Simulation summary

[ωB97X-D3(BJ)] gas-phase protolysis Pt(CH3)3Cp + N2H4 → Pt(NH2NH)(CH3)2Cp + CH4: Pt-N distance (new bond in the first product) = 2.01 Å, Pt-N Mayer bond order (new bond in the first product) = 0.91, Hirshfeld charge on the Pt in the first product = 0.51 e, H-C distance (new bond in the second product) = 1.10 Å, H-C Mayer bond order (new bond in the second product) = 1.00